{"compound": "bare (0001)-oriented ruthenium surface", "system": "C atom (bonded to 2 H and 2 C; one of 2 alike) of intact adsorbed BuSH, adsorbed at an areal density of 0.99/nm²", "method": "r2SCAN on r2SCAN+rVV10 geometries", "remark": "at best metastable, as a reacted form is lower", "ground-state QTAIM charge of C [e]": 0.05, "initial-state C 1s CLS range over like atoms (max − min) [eV]": 0.32}
{"compound": "a-SiO2 with OH coverage of 4.1 nm⁻²", "system": "C atom (in C4H10OSi; bonded to 2 H, C and Si) of the adsorbed product of the step O-H* + O-Si(nPr)(OMe)2* → (O)2Si(nPr)(OMe)* + MeOH (earlier: Si(nPr)(OMe)3 binds at O-H and loses OMe as MeOH), adsorbed at an areal density of 0.69/nm²", "method": "r2SCAN on r2SCAN+rVV10 geometries", "remark": "one small patch, and a learned potential made the glass; the surface is metastable, as it has a lower form; the product may have lower forms", "ground-state QTAIM charge of C [e]": -0.73, "final-state Bader charge of C, including the core-hole charge [e]": -1.41, "adsorbate Bader electron gain in the core-hole state (overstates charge transfer)": 0.11}
{"compound": "HfO2(-111) (monoclinic, hydroxylated, 2.3 terminal OH nm⁻² + 2.3 bridging OH nm⁻²)", "system": "C atom (in C10H24MoN3; bonded to N and 3 C; C-N 1.49 Å, C-C 1.53 to 1.54 Å) of the adsorbed product of the step O-H* + Mo(NtBu)2(NMe2)2 → O-Mo(NtBu)2(NMe2)* + HNMe2, adsorbed at an areal density of 0.76/nm²", "method": "r2SCAN on r2SCAN+rVV10 geometries", "remark": "the product may have lower forms", "ground-state QTAIM charge of C [e]": 0.40, "final-state Bader charge of C, including the core-hole charge [e]": -0.68, "adsorbate Bader electron gain in the core-hole state (overstates charge transfer)": 0.19}